formula, system, method, remark, result
amorphous HfO2 with 6.7 OH per nm², "C atom (bonded to 3 H and N; one of 3 alike) of intact adsorbed NMe3, coverage 0.84 per nm²", r²SCAN on r²SCAN+rVV10 geometries, "one small patch, and a learned potential made the glass", "ground-state q_Bader(C) 0.30 e; net Bader charge of the core-ionized carbon atom, core-hole charge included -0.80 e; number of electrons gained by the adsorbate on core-hole formation from Bader analysis, which overestimates the charge transfer 0.12"
"hydroxylated α-cristobalite SiO2(101) (single silanols, 4.9 OH/nm²)", "C atom (in C4H11NSi; bonded to 3 H and Si) of the adsorbed product of the step O-SiMe2(NMe2)* + H → O-SiMe(NMe2)(CH2)* + H2 (earlier: SiMe2(NMe2)2 binds at O-H and loses NMe2 as HNMe2), coverage 0.61 per nm²", r²SCAN on r²SCAN+rVV10 geometries, the product may have lower forms, "ground-state q_Bader(C) -0.73 e; net Bader charge of the core-ionized carbon atom, core-hole charge included -1.41 e; number of electrons gained by the adsorbate on core-hole formation from Bader analysis, which overestimates the charge transfer 0.08"
Mo(110) (clean surface), "C atom (bonded to H and 2 N) of intact adsorbed 1,2,4-triazole, coverage 0.89 per nm²", r²SCAN on r²SCAN+rVV10 geometries, -, "ground-state q_Bader(C) 0.78 e; net Bader charge of the core-ionized carbon atom, core-hole charge included -0.43 e; number of electrons gained by the adsorbate on core-hole formation from Bader analysis, which overestimates the charge transfer 0.86"
"Ru(0001), with a quarter layer of O in hcp hollows (2×2)", "C atom (bonded to 3 H and N; C-N 1.45 Å; one of 2 alike) of intact adsorbed SiMe2(NMe2)2, coverage 0.99 per nm²", r²SCAN on r²SCAN+rVV10 geometries, the hole is probably overscreened in this small cell, "net Bader charge of the core-ionized carbon atom, core-hole charge included -0.74 e; number of electrons gained by the adsorbate on core-hole formation from Bader analysis, which overestimates the charge transfer 0.40"
bare Si(100) in the p(2×2) buckled-dimer reconstruction, "C atom (bonded to 3 H and Pt; C-Pt 2.03 Å; one of 2 alike) of intact adsorbed Pt(MeCp)Me3, coverage 0.85 per nm²", r²SCAN on r²SCAN+rVV10 geometries, "partly dissociated, with a bond stretched by over 18%; at best metastable, as a reacted form is lower", ground-state q_Bader(C) -0.02 e; range of initial-state C 1s core-level shifts among like atoms (max − min) 0.48 eV
bare Co(0001), "C atom (in C2H5S; bonded to 3 H and C) of reacted EtSH (split into C2H5S (on Co) and H (on Co)), coverage 1.19 per nm²", r²SCAN on r²SCAN+rVV10 geometries, other products may be lower, ground-state q_Bader(C) 0.02 e
bare RuAl(110), "C atom (in C2CoNO3; bonded to O and Co) of reacted Co(CO)3(NO) (split into C2CoNO3 (on Al and Ru) and CO (on Ru)), coverage 1.00 per nm²", r²SCAN on r²SCAN+rVV10 geometries, other products may be lower, "ground-state q_Bader(C) 1.01 e; net Bader charge of the core-ionized carbon atom, core-hole charge included 0.38 e; number of electrons gained by the adsorbate on core-hole formation from Bader analysis, which overestimates the charge transfer 0.99"
Rh(111) (clean surface), "C atom (bonded to 3 H and Al) of intact adsorbed AlMe2Cl, coverage 1.01 per nm²", r²SCAN on r²SCAN+rVV10 geometries, "partly dissociated, with a bond stretched by over 18%; at best metastable, as a reacted form is lower", "ground-state q_Bader(C) -0.71 e; net Bader charge of the core-ionized carbon atom, core-hole charge included -1.36 e; number of electrons gained by the adsorbate on core-hole formation from Bader analysis, which overestimates the charge transfer 0.50"